1. Fe2GaB2 in #65: r2SCAN bulk modulus B0 227 GPa
2. Na2Li4LaSb2As in R3m: r²SCAN+rVV10 bulk modulus B0 41 GPa